First-principles data

We ran N12 on neutral Zn(Pt) (8-fold site) in InZn4Pt3La2 (space group #115) (30-atom cell) and found that its density of states within about 0.4 eV of the Fermi level is 0.578 states/eV per atom.